- Rh5Pt7 (C2/m), Al substituting for Pt (next to 6 Pt and 6 Rh), 1 in 21: r²SCAN electronic density of states near the Fermi level (within about 0.4 eV) 1.389 states/eV per atom
- CuBC4N4 (P-43m, No. 215), tellurium-on-copper substitution (Te_{Cu}), substitution level 1/4: GGA-PBEsol total magnetic moment per cell 1 μB, max. atomic spin moment ms 0.272 μB
- TaNbMoMn (P4mm, No. 99): PET-OMat-S (machine-learned potential) enthalpy of formation -0.14 eV per atom
- L12 Fe3Ni, neutral iron vacancy (V_{Fe}), nickel-rich, 32 atoms/cell: PET-OMat-S (machine-learned potential) E_f 1.56 eV
- Be2SnSiAs4 (I-4, No. 82): HSE lattice parameter along the a axis 5.464 Å, lattice parameter c 10.96 Å
- In3Ga3Al2P8 (Pmm2), neutral Al vacancy (site 1 of 2), 64-atom cell: r²SCAN mean outward displacement of first-shell atoms from the defect site -0.121 Å, maximum host-atom displacement 0.181 Å
- NaLiBe2P2 (P-3m1, No. 164), (11-20) facet, 5.5 Å thin film: LDA computed minimum direct band gap 1.495 eV
- Sc4FeCo3 (I4/mmm, No. 139), (1 0 0) facet, 4.3 Å thin film: GGA-PBEsol electronic density of states near the Fermi level (within about 0.2 eV) 1.179 states/eV per atom, spin polarization P close to the Fermi level -35.41 %, max. atomic spin moment ms 1.912 μB
- Ca2Ag6Zn (P-3m1): HSE12s computed VBM–CBM gap 0.00 eV
- TiV2NiSi2 (R-3m, No. 166): LDA electronic density of states near the Fermi level (within about 0.4 eV) 1.105 states/eV per atom
- Ti3Ir (Fm-3m, No. 225), (1 1 0) facet, 8.8 Å thin film: rMS-RPBEl (remark: doubtful: it includes the strain energy of another functional's geometry) specific surface energy 2.06 J m-2
- Mo3Ru2Ni (P-6m2, No. 187): HSE electronic density of states near the Fermi level (within about 0.4 eV) 0.628 states/eV per atom
- TaWN2 (Pc): HISS electronic density of states near the Fermi level (within about 0.4 eV) 0.285 states/eV per atom, mixing enthalpy with respect to I41md WN and I41md TaN 3.960 meV atom⁻¹
- In2Se (P-3m1, No. 164), cadmium-on-indium substitution (Cd_{In}), substitution level 1/18: GGA-PBEsol (remark: doubtful) electronic density of states near the Fermi level (within about 0.4 eV) 0.322 states/eV per atom
- Ni3AgAl4 (P4/mmm, No. 123), neutral nickel vacancy (V_{Ni}) (site 2 of 2), calculated in a cell of 32 atoms: GGA-PBEsol electronic density of states near the Fermi level (within about 0.4 eV) 0.343 states/eV per atom
- PbCdOCl2 (P21/c), (010) surface, 18.1 Å film: HSE computed minimum direct band gap 4.513 eV
- La2NiTiO6 (P21/c, No. 14), (0 1 0) facet, 11.1 Å thin film: r²SCAN+rVV10 IP 5.44 eV
- Pt7Cu2 (P-31m, No. 162), lithium-on-copper substitution (Li_{Cu}), substitution level 1/6: r²SCAN lattice parameter along the a axis 4.732 Å, lattice parameter c 6.757 Å, average bond length at the dopant site (12 nearest neighbors) 2.708 Å, relative change in volume per atom -0.103 %
- TaNb3AsP3 (Cm, No. 8), neutral arsenic-on-phosphorus antisite (As_{P}) (site 6 of 6), calculated in a cell of 32 atoms: HISS electronic density of states near the Fermi level (within about 0.4 eV) 0.128 states/eV per atom
- Y3Pd2 (R-3): r²SCAN+SOC electronic density of states near the Fermi level (within about 0.4 eV) 0.950 states/eV per atom
- Ca6Sn2O (Fm-3m, No. 225), (1 1 1) facet, 5.6 Å thin film: r²SCAN mean nearest-neighbour distance 2.614 Å, extent of the slab's atomic coordinates along the surface normal 2.808 Å, shortest interatomic distance 2.419 Å
- IrBiS (Pca21, No. 29), (1 0 0) facet, 9.2 Å thin film: rVV10 (remark: doubtful: it includes the strain energy of another functional's geometry) specific surface energy 1.09 J m-2
- Sr2Au2Sb (Immm, No. 71), bismuth-on-antimony substitution (Bi_{Sb}), Bi doping level: 16.7%: HSE electronic density of states near the Fermi level (within about 0.4 eV) 0.408 states/eV per atom
- Ba2ThCu2S5 (C2/m, No. 12), (0 1 0) facet, 4.1 Å thin film: r²SCAN specific surface energy 0.62 J m-2